According to PBEsol, the band of the O-H stretch of weakly hydrogen-bonded OH bonded to Si (the higher in wavenumber of 2 such; 2 modes per cell) at the reacting site before the step O-SiMe3* + WF6 → O-WF5* + SiMe3F (earlier: SiMe3(NMe2) binds at O-H and loses NMe2 as HNMe2) on α-cristobalite SiO₂(101) surface with 4.9 single silanol groups per nm² (1.6 nm² cell) (remark: not checked against measurements) has an IR band intensity per simulation cell (electric field along the surface normal) of 0.4 km/mol.